the formation of neutral [Sn(C5H7O2)(OH)(H2O)] and H⁺ from the [Sn(C5H7O2)(H2O)2]⁺ cation in water (ligand, in any protonation state: acetylacetonate) was studied in ωB97M-V/SMD//B3LYP-D4 with 12 explicit outer waters (remark: this method missed its lab check; the method's mean absolute error on like measurements is 1.6 log units), where its pKa at 25 °C equals 2.9 and its standard Gibbs energy of reaction at 25 °C equals 16.4 kJ/mol.
Within r²SCAN-D4/SMD//B3LYP-D4 with 12 explicit outer waters, the dissociation of [Fe(C2H3N3)2(H2O)4]³⁺ into [Fe(C2H3N3)2(OH)(H2O)3]²⁺ and H⁺ in water (ligand, in any protonation state: 1,2,4-triazole) (remark: the same calculation in ωB97M-V/SMD missed its lab check; the method's mean absolute error on like measurements is 2.6 log units) is found to have a pKa at 25 °C of -2.6.
the ionization equilibrium [Ge(H2PO4)2(OH)2(H2O)] + H2O ⇌ H⁺ + [Ge(H2PO4)2(OH)3(H2O)]⁻ in water (ligand, in any protonation state: phosphate) was studied in ωB97M-V/SMD//B3LYP-D4 with 12 explicit outer waters (remark: this method missed its lab check; the method's mean absolute error on like measurements is 1.6 log units; a species may have a lower form), where its pKa at 25 °C equals 0.6 and its standard Gibbs energy of reaction at 25 °C equals 3.6 kJ/mol.
the deprotonation of [Au(NO3)(H2O)] to [Au(NO3)(OH)]⁻ and H⁺ in aqueous solution (ligand, in any protonation state: nitrate) was studied in ωB97M-V/SMD//B3LYP-D4 with no outer waters and a literature proton hydration energy (remark: this method missed its lab check; the method's mean absolute error on like measurements is 4.1 log units), where its pKa at 25 °C equals 3.1 and its standard Gibbs energy of reaction at 25 °C equals 17.8 kJ/mol.
Within ωB97M-V/SMD//B3LYP-D4 with no outer waters and a literature proton hydration energy, the acid dissociation [La(H3SiO4)(H2O)7]²⁺ ⇌ [La(H3SiO4)(OH)(H2O)6]⁺ + H⁺ in water (ligand, in any protonation state: silicate) (remark: this method missed its lab check; the method's mean absolute error on like measurements is 4.1 log units) is found to have a pKa at 25 °C of 9.7 and a standard Gibbs energy of reaction at 25 °C of 55.6 kJ/mol.
Within LC-ωPBE-D3(BJ)/SMD//B3LYP-D4 with no outer waters and a literature proton hydration energy, the reaction [Mn(C2H5O7P2)(H2O)4]⁻(aq) ⇌ [Mn(C2H4O7P2)(H2O)4]²⁻(aq) + H⁺(aq) (ligand, in any protonation state: 1-hydroxyethane-1,1-diphosphonate) (remark: the same calculation in ωB97M-V/SMD missed its lab check; the method's mean absolute error on like measurements is 4.1 log units) is found to have a pKa at 25 °C of 10.8.
Within PBE0-D3(BJ)/SMD//B3LYP-D4 with 12 explicit outer waters, the formation of [Zr(C3H2O4)2(OH)(H2O)2]⁻ from aqueous [Zr(C3H2O4)2(H2O)4] with release of H2O and H⁺ (ligand, in any protonation state: malonate) (remark: the same calculation in ωB97M-V/SMD missed its lab check; the method's mean absolute error on like measurements is 2.2 log units) is found to have a pKa at 25 °C of -1.1.
Within PBE0-D3(BJ)/SMD//B3LYP-D4 with no outer waters and a literature proton hydration energy, the aqueous equilibrium [La(C2HO4)(H2O)7]²⁺ ⇌ [La(C2O4)(H2O)7]⁺ + H⁺ (ligand, in any protonation state: oxalate) (remark: the same calculation in ωB97M-V/SMD missed its lab check; the method's mean absolute error on like measurements is 4.1 log units) is found to have a pKa at 25 °C of 1.2.